Computed values

PBEsol predicts that rhombohedral MgY2HfO6 in R-3 has a C13 of 39.46 GPa, a C33 of 125.1 GPa, a C44 of 48.83 GPa, a Hill-averaged Poisson ratio of 0.244, a longitudinal wave speed cL in a polycrystal of 5.711 km s⁻¹ and a transverse wave speed cT in a polycrystalline solid of 3.321 km s⁻¹.
rev-vdW-DF2 gives trigonal Al6Te2Se3S in P3m1 a C13 of 10.06 GPa, a C33 of 32.97 GPa, a C44 of 9.30 GPa and a Hill-averaged Poisson ratio of 0.244.
PBEsol predicts that UFe5Si3 in P4/mmm (remark: doubtful) has a C13 of 144.7 GPa, a C33 of 340.3 GPa, a C44 of 140.1 GPa, a maximum local spin moment of 2.301 Bohr magnetons, a Hill-averaged Poisson ratio of 0.249 and a longitudinal wave speed cL in a polycrystal of 6.451 km s⁻¹.
r2SCAN+D3(BJ) predicts that rhombohedral tantalum(IV) selenide (TaSe2) in R3m (at 6 GPa) has a C13 of 32.50 GPa, a C33 of 128.9 GPa, a C44 of 29.67 GPa and a Hill-averaged Poisson ratio of 0.268.
PBEsol gives tetragonal Ti2TaNbNi2Al10 in I4/mmm a C13 of 75.14 GPa, a C33 of 221.2 GPa, a C44 of 84.96 GPa, a maximum local spin moment of 0.353 Bohr magnetons, a Hill-averaged Poisson ratio of 0.259 and a longitudinal wave speed cL in a polycrystal of 6.653 km s⁻¹.
PBEsol predicts that rhombohedral Sr2NaO2I in R-3m has a C13 of 23.75 GPa, a C33 of 88.56 GPa, a C44 of 2.45 GPa and a Hill-averaged Poisson ratio of 0.392.
r2SCAN+D3(BJ) gives rhombohedral LaClAt2 in R3m a C13 of 7.97 GPa, a C33 of 18.56 GPa, a C44 of 5.70 GPa and a Hill-averaged Poisson ratio of 0.338.
r²SCAN gives hexagonal CaAuAs in P-6m2 a C13 of 23.34 GPa, a C33 of 92.41 GPa, a C44 of 19.00 GPa, a Hill-averaged Poisson ratio of 0.320, a longitudinal wave speed cL in a polycrystal of 3.749 km s⁻¹ and a transverse wave speed cT in a polycrystalline solid of 1.931 km s⁻¹.